| crystal | system | method | greatest zirconium–oxygen bond length to an aqua ligand [Å] |
|---|---|---|---|
| water-solvated [Zr(C4H4O5)(OH)2(H2O)2] complex | distorted pentagonal bipyramidal, singlet, ligand bound by 1 alcohol OH and 2 carboxyl O, protonated at coordinated alcohol O; ligand, in any protonation state: L-malate | B3LYP-D4/C-PCM with no outer waters | 2.357 |